Calculated properties

Task: estimate the r²SCAN result for Rh(S) Σ11 (113)/[1-10] symmetric tilt grain boundary, fcc Rh host with S at the boundary (substitutional at the most compressed Rh site, one solute per 0.84 nm²) (remark: this method missed its lab check).
Answer: segregation energy relative to a substitutional site in bulk Rh (negative = favorable segregation) 0.04 eV